Calculated properties

VPd<sub>9</sub>Sn<sub>2</sub> (P4/mmm, tetragonal), Si-for-Sn substitution (Si<sub>Sn</sub>), 1/4 substitution by DFT-LDA (remark: doubtful: it includes the strain energy of another functional's geometry) => ΔE<sub>sub</sub> 0.30 eV
Ba2HgAsSb (P21/m), (100) surface, 15.3 Å film by vdW-DF3-opt1 => electron affinity (EA) 2.83 eV
Sr<sub>2</sub>ZrSnO<sub>6</sub> (P2<sub>1</sub>/c, monoclinic), (0 1 0)-oriented surface, 5.8 Å thick film by SG4 (remark: doubtful: it includes the strain energy of another functional's geometry) => γ<sub>surf</sub> 1.11 J/m²
Ir2Rh (P-3m1), (0001) surface, 6.6 Å film by vdW-DF => γ<sub>surf</sub> 2.47 J/m²
ordered Sn<sub>0.3</sub>Ge<sub>0.6</sub>Si<sub>0.1</sub> (Cm, monoclinic), Al-for-Sn substitution (Al<sub>Sn</sub>) (site 1 of 3), 1/9 substitution by r²SCAN => N(E) within ~0.4 eV of E<sub>F</sub> 0.146 states/eV per atom
NbCo3 (Pmmn), (100) surface, 8.2 Å film by GGA-PBEsol => WF 4.83 eV
Sc<sub>3</sub>AlGe<sub>2</sub>Se<sub>2</sub> (I4/mmm, tetragonal) by SevenNet-0 (machine-learned potential) => ω<sub>max</sub>(Γ) of the simulation cell 340.0 cm-1
ordered Ta<sub>0.5</sub>Nb<sub>0.5</sub>W<sub>3</sub> (P4/mmm, tetragonal), neutral Nb-on-Ta antisite (Nb<sub>Ta</sub>), 32-atom supercell by optB88-vdW => N(E) within ~0.4 eV of E<sub>F</sub> 0.422 states/eV per atom
Rb<sub>2</sub>TaSCl<sub>5</sub> (I4mm, tetragonal), Sb-for-S substitution (Sb<sub>S</sub>), 1/4 substitution by r2SCAN-L (remark: doubtful: it includes the strain energy of another functional's geometry) => ΔE<sub>sub</sub> 3.69 eV
Ca<sub>4</sub>RhAg<sub>3</sub> (R-3m, rhombohedral) by r²SCAN => N(E) within ~0.4 eV of E<sub>F</sub> 0.482 states/eV per atom
ordered Sn<sub>0.125</sub>Si<sub>0.875</sub>C (C2, monoclinic), neutral C vacancy defect (Vac<sub>C</sub>) (site 4 of 4), 48-atom supercell by OFR2 => calculated largest E<sub>g</sub> near the Fermi energy 1.063 eV, calculated energy gap between occupied and unoccupied states 0.216 eV
Mg<sub>2</sub>Pd<sub>3</sub>Sn<sub>2</sub> (R3m, rhombohedral), neutral Mg-on-Pd antisite (Mg<sub>Pd</sub>) (site 1 of 3), 28-atom supercell by DFT-LDA => N(E) within ~0.4 eV of E<sub>F</sub> 0.384 states/eV per atom
Pb<sub>3</sub>Cd<sub>3</sub>S<sub>5</sub>Se (P1, triclinic), neutral S-on-Pb antisite (S<sub>Pb</sub>) (site 1 of 3), 24 atoms per supercell, pure elements as reference by PET-OMAD-S (machine-learned potential) => formation energy 1.98 eV
PdPtNiTe<sub>6</sub> (P312, trigonal) by LAK => N(E) within ~0.4 eV of E<sub>F</sub> 0.434 states/eV per atom
LaIn3Bi2 (C2/c), (001) surface, 9.2 Å film by optPBE-vdW => WF 3.99 eV
CoGaGe (P4/nmm) by GGA-PBEsol => N(E) within ~0.2 eV of E<sub>F</sub> 0.411 states/eV per atom, spin polarization near the Fermi level 23.88 %, highest spin magnetic moment among all atomic sites 0.510 Bohr magnetons
ordered Fr<sub>2</sub>KI<sub>1.5</sub>Cl<sub>1.5</sub> (P-3m1, trigonal) by TPSS (remark: doubtful: it includes the strain energy of another functional's geometry) => heat of formation -1.76 eV atom⁻¹
Zr3Mn3Ir3SiGe2 (Imm2) by r²SCAN => volume 14.7 Å³/atom
BeCN<sub>2</sub> (I-4m2, tetragonal) by r2SCAN+rVV10 => volume 9.4 Å³/atom
RhSb<sub>3</sub>Se<sub>6</sub>S<sub>2</sub> (C2/m, monoclinic) by SevenNet-0 (machine-learned potential) (remark: doubtful: it includes the strain energy of another functional's geometry) => heat of formation -0.21 eV atom⁻¹
CaCoGa<sub>4</sub> (Pmma, orthorhombic), (0 0 1)-oriented surface, 6.8 Å thick film by r²SCAN => WF 3.20 eV
TiFeCoSn (F-43m) by GGA-PBEsol (remark: without LO-TO splitting) => highest Γ-point phonon frequency 234 cm-1
ScIrSn (P-62m), (10-10) surface, 13.0 Å film by r2SCAN+D3(BJ) => calculated band gap 0.00 eV
bct Sn (I4/mmm), (001) surface, 16.9 Å film by optB86b-vdW (remark: doubtful: it includes the strain energy of another functional's geometry) => γ<sub>surf</sub> 0.54 J/m²; vs observed: Sn (I41/amd): mean surface energy = 0.673 J/m² (at melting point, in vacuum, zero creep)